DFT results

| crystal | system | functional | remark | net s spin on the atom (in its PAW sphere) [electrons] | net p spin on the atom (in its PAW sphere) [electrons] |
|---|---|---|---|---|---|
| InGaZnO4 (amorphous) | O atom (neighbours Ga at 1.82 Å (which has 4 O), Zn at 1.97 Å (4 O), In at 2.12 Å (5 O); 4.28 Å from the defect) at an O vacancy holding one H (charge 0; as H on metal; the missing O was bonded to 1 In, 2 Ga and 1 Zn; nearest metals Ga at 1.8 Å, Zn at 2.1 Å, In at 2.3 Å, Ga at 2.4 Å and In at 3.3 Å) | HSE06 on r2SCAN geometries | a learned potential made the glass; it may ionize in a larger cell; this form is never the stable one in HSE06 | 0.007 | 0.048 |